Simulation summary

CHGNet 0.3.0 (machine-learned potential) gives Sc2InHf2N5 in R-3m an atomic volume of 13.5 Å3/atom.